{"formula": "KSrTiTaO6", "sg": "F-43m", "xc": "a fit to the RPA's screening (on r²SCAN's bands)", "inverse range of the screening [Å⁻¹]": 1.42}
{"formula": "B6 O12 S1 Zn4", "sg": "I-43m", "xc": "r2SCAN", "bulk modulus [GPa]": 192}
{"formula": "MnNi2Ge3", "sg": "Pnma", "case": "(101) surface", "xc": "r2SCAN", "surface energy [J/m²]": 1.28}
{"formula": "Ag2 Pd5 Sm1", "sg": "I4/mmm", "xc": "PBEsol", "resistivity at 300 K [μΩ cm]": 10.3}
{"formula": "RbB2PO6", "sg": "Pna21", "xc": "r2SCAN", "bulk modulus [GPa]": 31}
{"formula": "Be3 Ge1 Ni5 Si1", "sg": "R3m", "xc": "r2SCAN", "theoretical band gap [eV]": 0.00}
{"formula": "PbCu2WO6", "sg": "Cmcm", "xc": "r²SCAN+U", "formation energy [eV per atom]": -1.45}
{"formula": "SrCdTaN3", "sg": "Cc", "xc": "HSE06", "electronic permittivity": 5.23, "lowest optical vibration at Γ [cm⁻¹]": 85, "highest vibration at Γ, with the longitudinal shift [cm⁻¹]": 897}
{"formula": "Ti(NH3)2(CH4)F4·H2O", "sg": "P1", "case": "gap: G0W0", "xc": "the Bethe-Salpeter equation (on r²SCAN's bands)", "binding energy of the lowest singlet exciton by the Bethe-Salpeter equation [eV]": 3.043, "height of the first bright exciton above the lowest singlet [meV]": 1414, "separation of the lowest singlet from the first that isn't dark [meV]": 0.000, "height of the lowest singlet exciton above the lowest triplet [meV]": 244.4}
{"formula": "F3 Sn1", "sg": "R-3", "xc": "DD-RSH-CAM with spin-orbit coupling", "theoretical excess of the least direct gap over the band gap by DD-RSH-CAM [eV]": 0.29}
{"formula": "Ba1 O2 S1 Sn1", "sg": "P4/mmm", "case": "(1 0 2) facet", "xc": "r²SCAN+rVV10", "remark": "perhaps lowered by a distortion", "surface energy [J/m²]": 0.68}
{"formula": "N4 Ti1 Zr2", "sg": "Pnma", "xc": "r2SCAN", "volume [Å³ per atom]": 11.6}
{"formula": "S3 Sc1 Sn1", "sg": "R-3", "xc": "r²SCAN+rVV10", "electron mass in the lightest direction [mₑ]": 0.49, "electron mass in the heaviest direction [mₑ]": 17.12, "electrons' distance to the next band at their edge [eV]": 1.11, "electrons' least distance to the next band, among the states near their edge [eV]": 0.92, "distance from the electrons' edge to the other spin's [eV]": 0.00, "hole mass in the lightest direction [mₑ]": 0.46}
{"formula": "N1 Sc3 Sn1", "sg": "Pm-3m", "case": "(1 1 0) facet", "xc": "r2SCAN", "work function [eV]": 2.82}
{"formula": "beta′-MoO3", "sg": "P2_1/c", "experiment": "MoO3 (molybdite, Pnma): formation enthalpy -745.2 kJ/mol (298 K)", "xc": "r2SCAN", "formation energy [eV per atom]": -2.07}
{"formula": "B4 Ge2 Mo9 Tc1", "sg": "Cm", "case": "NSP calculation", "xc": "r2SCAN", "formation energy [eV per atom]": -0.31}